Calculated properties

Ga4B3P7 (space group Cm), neutral P vacancy (site 6 of 7), 42-atom cell
functional: DD-PBE0
calculated widest band gap in the vicinity of the Fermi level: 0.436 eV
calculated energy of the lowest unoccupied state relative to the highest occupied state: 0.436 eV
total magnetic moment per cell: 1 μB
largest atomic spin magnetic moment: 0.302 μB